crystal, space group, case, theory, remark, result
zincblende Si₀.₅Ge₀.₅, -, "interstitial Ge (Geᵢ), ordered alloy, total magnetic moment 1 μB for q = +1 and 0 μB for q = 0, metastable configuration for q = +1", DD-r2SCAN, one charge is never the lowest (negative U); the same atoms are lower as another defect, "generalized coordinate change ΔQ, charge states +1/0 5.39 amu^½ Å; maximum atomic displacement between charge states +1 and 0 0.69 Å"
wurtzite gallium(III) nitride, P6₃mc, "interstitial Rh atom (Rhᵢ), net spin moment: 1 μB for charge 0, 0 μB for charge -1, metastable defect configuration for charge 0", HSE, -, "generalized coordinate change ΔQ, charge states 0/-1 1.35 amu^½ Å; maximum atomic displacement between charge states 0 and -1 0.14 Å"
monoclinic hafnia, P2₁/c, "Li at the Hf position (LiHf), total spin moment of 1 μB in the 0 charge state and 0 μB in the -1 charge state", HSE, -, "generalized coordinate change ΔQ, charge states 0/-1 3.61 amu^½ Å; maximum atomic displacement between charge states 0 and -1 0.27 Å"
monoclinic ZrO2, P21/c, "In on Zr's site, net spin 2 μB at charge +1 and 1 μB at charge 0", HISS, the same atoms are lower as another defect, "generalized coordinate change ΔQ, charge states +1/0 2.82 amu^½ Å; maximum atomic displacement between charge states +1 and 0 0.18 Å"